crystal; symmetry; system; method; remark; lowest resonant phonon-scattering frequency (sharp or broad, from the scattering phase shifts) [THz]
4H-SiC; P63mc; substitutional Al on the C site, 4H, C(h) site, q = -1; r2SCAN + T-matrix; "not checked against measurements; the defect's scattering is probably a little low; a charged defect's resonance can depend on the cell's size"; 6.0